Calculated properties

According to GGA-PBEsol, ZnS (space group P6_3/mmc, No. 194) has an energy relative to the P63mc (form 1) structure of 292.6 meV/atom.
According to GGA-PBE, rock-salt SiC (space group Fm-3m) (remark: doubtful: it includes the strain energy of another functional's geometry) has an energy relative to the P63mc (form 1) structure of 741.0 meV/atom.